Simulation summary

gaseous Co(tmeda)(C3H9SSi)2 (C3H9SSi has SMILES C[Si](C)(C)[S-]) (from the crystal with space group C2/c, Z = 6 per primitive cell) was studied in r²SCAN on an unrelaxed geometry taken from a crystal, where its S = 1/2 − S = 3/2 energy difference equals 67 kJ mol⁻¹ and its S = 5/2 − S = 3/2 energy difference equals 379 kJ mol⁻¹.